DFT results

| formula | symmetry | case | functional | cubic forces at classical thermal displacements percent of harmonic | four phonon percent of heat carrying phonons scattering | tunnelling percent of conductivity |
|---|---|---|---|---|---|---|
| RbDyS2O8 | No. 52 | T = 300 K | DFT-r2SCAN | 14 | 10 | 14 |
| VRbP2S7 | No. 5 | T = 600 K | r2SCAN+rVV10 | 24 | 34 | 51 |
| BeP2O6 | No. 14 | T = 600 K | DFT-r2SCAN | 18 | 33 | 40 |
| AlScCO | No. 186 | T = 600 K | DFT-r2SCAN | 19 | 7 | 3 |
| NaGdMgWO6 | P21 | at 300 K | DFT-r2SCAN | 15 | 4 | 10 |
| Au2MgF8 | No. 14 | T = 300 K | DFT-r2SCAN | 18 | 16 | 17 |
| MgSiAsP | Cc | at 300 K | DFT-r2SCAN | 16 | 6 | 0.00 |
| Li2NaAsO4 | No. 31 | T = 300 K | DFT-r2SCAN | 19 | 11 | 8 |
| NiCa4O6 | No. 167 | T = 600 K | r2SCAN+U | 21 | 11 | 26 |
| LuTa7O19 | P-6c2 | at 300 K | DFT-r2SCAN | 12 | 17 | 45 |
| TaTmSr2O6 | No. 14 | T = 300 K | DFT-r2SCAN | 15 | 11 | 14 |
| Ga2ZnSe2S2 | No. 5 | T = 600 K | DFT-r2SCAN | 25 | 13 | 3 |
| spinel Rh2CdO4 | - | T = 300 K | DFT-r2SCAN | 14 | 4 | 2 |
| ZrS3 | No. 11 | T = 600 K | r2SCAN+rVV10 | 23 | 16 | 3 |
| kappa-phase Mo4Zr9O3 | - | T = 300 K | DFT-r2SCAN | 12 | 2 | 4 |
| ScFeSr3O6 | No. 167 | T = 600 K | r2SCAN+U | 19 | 12 | 26 |